First-principles data

1. Hf1 N2 O1 Si1 (space group P21, no. 4), on the lattice of GeSiN2O: PBE+U hole mass (harmonic mean over directions) 1.477 m_e
2. WMoO6 (space group P21/m), +3% uniaxial strain along [001], other dimensions held: PBE (remark: doubtful) energy relative to the unstrained cell 7.427 meV/atom
3. Al1 C2 Ti1 (space group P4/mmm, no. 123): PBEsol lowest optical phonon at the zone centre (negative if imaginary) 215.2 cm⁻¹
4. LuLaRu6Si4 (space group P6/mmm), -3% biaxial strain in the (0001) plane, other dimensions held: r2SCAN (remark: doubtful) energy relative to the unstrained cell 41.55 meV/atom
5. L12-ordered Fe3Pt, at 3 GPa: MACE-MPA-0 (machine-learned potential) (remark: without LO-TO splitting) top optical phonon 218 cm⁻¹
6. Hf3 O8 Sn1 (space group Amm2, no. 38), -0.75% uniaxial strain along [001]: PET-OMat-S (machine-learned potential) energy relative to the unstrained cell 0.446 meV/atom, uniaxial stress, positive in tension -1.702 GPa
7. Cr1 Nb1 S4 (space group P-6m2, no. 187), +2.4% biaxial strain in the (0001) plane: rVV10 (remark: doubtful) density of states within about 0.2 eV of the Fermi level 0.632 states/eV per atom, energy relative to the unstrained cell 14.25 meV/atom, mean in-plane stress, positive in tension 4.870 GPa
8. O5 Ru1 W1 (space group Amm2, no. 38), +0.75% biaxial strain in the (100) plane: PBEsol longest distance from O to its first shell of neighbours 2.102 Å, strain normal to the (100) plane -0.082 %